Calculated properties

Ag7CuBa4 (space group Fmm2) | HSEsol | density of states within about 0.4 eV of the Fermi level 0.372 states/eV per atom | energy of mixing from BaAg2 and BaCu2 in the P6/mmm structure 3.217 meV/atom
Ga7P2N4Sb (space group R3m) | PBEsol | density of states within about 0.4 eV of the Fermi level 0.138 states/eV per atom
Ag3Ga3S3Te2Se (space group P31m), on the lattice of In3Ga3S3Te2Se | rVV10 | density of states within about 0.4 eV of the Fermi level 0.554 states/eV per atom
Ga2PtZr (space group Cmcm) | HISS | density of states within about 0.4 eV of the Fermi level 0.290 states/eV per atom